{"compound": "orthorhombic Cu₄In₄Se₅S₃", "space_group": "Imm2, no. 44", "method": "PBEsol", "theoretical band gap [eV]": 0.0}
{"compound": "tetragonal Sc₃Ru₂Pt(101)", "space_group": "P4/mmm, no. 123", "system": "12.2 Å thin film", "method": "r2SCAN+SOC", "theoretical band gap [eV]": 0.0}
{"compound": "tetragonal Hf₃Se(110)", "space_group": "I4̄, no. 82", "system": "15.3 Å thin film", "method": "MVS", "theoretical band gap [eV]": 0.0}
{"compound": "hexagonal Sc₃RhGa₃Si₂(101̄0)", "space_group": "P6̄2m, no. 189", "system": "17.0 Å thin film", "method": "PBEsol", "theoretical band gap [eV]": 0.0}
{"compound": "monoclinic MgLu₂TiO₆(010)", "space_group": "P2₁/c, no. 14", "system": "5.5 Å thin film", "method": "HSE03", "theoretical band gap [eV]": 4.4}
{"compound": "orthorhombic Cd₂HgS₂Te(100)", "space_group": "Imm2, no. 44", "system": "12.9 Å thin film", "method": "HISS", "theoretical band gap [eV]": 2.2}
{"compound": "triclinic Al₄In₂N₅As", "space_group": "P1, no. 1", "method": "HSE12", "theoretical band gap [eV]": 2.4}
{"compound": "tetragonal Hg₂SnSiAs₄(100)", "space_group": "I4̄, no. 82", "system": "12.0 Å thin film", "method": "PBEsol", "theoretical band gap [eV]": 0.6}